DFT results

nickel molybdenum telluride NiMo3Te4 [No. 2]
functional: r2SCAN+rVV10
elastic shear modulus: 31 GPa
modulus of elasticity in tension: 79 GPa

intermetallic Sc4Fe2NiBe [No. 166]
functional: r2SCAN meta-GGA
maximum local magnetic moment: 2.44 Bohr magnetons
magnetisation μ_0M: 0.23 T
magnitude of the spin polarisation of the Fermi-level density of states: 39 %
energy by which FM order is favored over the best competing order: 25 meV per magnetic atom

ordered Cs0.5Li0.5C [No. 131]
functional: a learned potential, on a structure that the potential relaxed and DFT didn't
volume of the MLFF-optimized structure without DFT optimization: 29.03 Å³ per atom
MLIP formation energy (MLIP-relaxed structure, no DFT relaxation): 0.084 eV per atom
ΔE_MLIP vs. competing phases (MLIP-relaxed, not DFT-relaxed): 173 meV per atom

cobalt gold oxide Co3AuO6 [No. 10]
functional: r2SCAN+U
density ρ: 5.97 g/cm3
decomposition energy (negative if stable): 134 meV per atom